DFT results

Calculations on an Ag(111)/Ca2SiO4(010) junction, coincidence cell 2 with r²SCAN+rVV10 (remark: this method failed a lab check: work of separation) yield an interfacial work of separation of 0.651 J/m^2.